DFT results

1. low-density amorphous structure of InGaZnO4 at 4.75 grams per cubic centimetre, O atom (of a hydroxyl; neighbours Zn at 2.05 Å (which has 4 O), In at 2.10 Å (5 O), Zn at 2.10 Å (4 O); H at 1.042 Å; 1.04 Å from the defect) at interstitial H (charge +1; as a hydroxyl; nearest metals Zn at 2.5 Å, In at 2.6 Å, Ga at 2.6 Å, Zn at 2.6 Å and Zn at 2.8 Å), broadening width 1 eV, energies corrected to reproduce the experimental peak in ZnO: r2SCAN with a full core hole (remark: such values missed their lab check; a learned potential made the glass; includes a lasting rearrangement of the glass) leading-edge position of the O K-edge XAS at σ_abs = 0.25 Mb 532.82 eV, normalized first moment of the O K-edge XAS spectrum over 528–548 eV 539.60 eV, location of the 1st of 3 maxima in the O K-edge absorption cross-section 535.5 eV, energy of the 2nd of 3 peaks in the O K-edge XANES 537.4 eV, E_peak (O K-edge absorption, peak 3 of 3) 539.9 eV
2. am-Ga2O3, O atom (neighbours Ga at 1.81 Å (which has 4 O), Ga at 1.84 Å (5 O), Ga at 1.90 Å (5 O)), pristine, quenched model 1, 1 eV broadening, energies calibrated against the measured ZnO peak: LAK with a full core hole on r2SCAN geometries (remark: such values missed their lab check; a learned potential made the glass) leading-edge position of the O K-edge XAS at σ_abs = 0.25 Mb 533.05 eV, normalized first moment of the O K-edge XAS spectrum over 528–548 eV 539.24 eV, location of the 1st of 2 maxima in the O K-edge absorption cross-section 534.8 eV, energy of the 2nd of 2 peaks in the O K-edge XANES 542.2 eV
3. non-crystalline In–Ga–Zn oxide with [In]:[Ga]:[Zn] = 2:1:1, O atom (neighbours Zn at 1.88 Å (which has 4 O), Zn at 1.89 Å (4 O), In at 2.09 Å (6 O)), pristine, quenched model 3, 1 eV broadening, energies calibrated against the measured ZnO peak: r2SCAN with half a core hole (remark: such values missed their lab check; a learned potential made the glass) leading-edge position of the O K-edge XAS at σ_abs = 0.25 Mb 531.72 eV, normalized first moment of the O K-edge XAS spectrum over 528–548 eV 538.62 eV, location of the 1st of 3 maxima in the O K-edge absorption cross-section 534.5 eV, energy of the 2nd of 3 peaks in the O K-edge XANES 537.5 eV, E_peak (O K-edge absorption, peak 3 of 3) 539.0 eV
4. amorphous In-Ga-Zn oxide (In:Ga:Zn = 2:1:2), O atom (neighbours Ga at 1.82 Å (which has 4 O), Ga at 1.92 Å (5 O), Zn at 1.92 Å (4 O)), defect-free, quenched sample 1, 1 eV broadening, energy scale calibrated to ZnO's measured peak: r2SCAN with half a core hole (remark: such values missed their lab check; a learned potential made the glass) leading-edge position of the O K-edge XAS at σ_abs = 0.25 Mb 532.69 eV, normalized first moment of the O K-edge XAS spectrum over 528–548 eV 538.98 eV, location of the 1st of 2 maxima in the O K-edge absorption cross-section 536.6 eV, energy of the 2nd of 2 peaks in the O K-edge XANES 538.5 eV